DFT results

An In dopant on a Ga site adjacent to a Ga monovacancy in wurtzite gallium nitride (charge 0, spin 3/2, about Cs symmetry, nucleus: Ga with 4 N at 1.93 to 1.94 Å, 1.94 Å from the atom with the most spin) was studied in DD-PBE0 on HSE06 geometries (remark: the isotropic part lacks core polarization), where its isotropic hf interaction constant a of ⁶⁹Ga equals -30.7 MHz and its ⁶⁹Ga anisotropic hyperfine parameter b (A∥ = a + 2b) equals 1.08 MHz.